Calculated properties

1. hydrogen interstitial (H_i) in amorphous In-Ga oxide with In:Ga = 1:5, model 2 (180 atoms/cell): DD-PBE0 (remark: a learned potential made the glass; not checked against measurements) charge transition level ε(+1/-1) below the CBM using the lowest-energy site of each charge state (-1 state restricted to the hydride) 0.08 eV, defect level +1/-1 below EC (positive = below the CBM), with each charge state at its minimum-energy site 0.38 eV
2. the gas-phase reaction LaCp3(OH2) → LaCp3 + H2O: a collision-limit estimate on PBE0-D3(BJ) (remark: not checked against measurements) log10 of an upper bound on the high-pressure rate constant in s⁻¹ at 200 °C 10.4, log10 of an upper bound on the high-pressure rate constant in s⁻¹ at 300 °C 11.3, log10 of an upper bound on the high-pressure rate constant in s⁻¹ at 400 °C 12.0